Calculated properties

Compound  Theory  Remark  Result
the gas-phase reaction Hf(NEt2)(OMe)3 → HfH(OMe)3 + EtN=CHMe  ωB97M-V//PBE0-D3(BJ)  not checked against measurements  reaction enthalpy at 298 K 162.2 kJ/mol; Gibbs energy of reaction at 298 K and 1 bar 110 kJ/mol; Gibbs energy of reaction at 500 K and 1 bar 71 kJ/mol; Gibbs energy of reaction at 700 K and 1 bar 32 kJ/mol
the gas-phase reaction MoO2Cl → MoO2 + Cl  optB88-vdW//PBE0-D3(BJ)  -  reaction enthalpy at 298 K 447.7 kJ/mol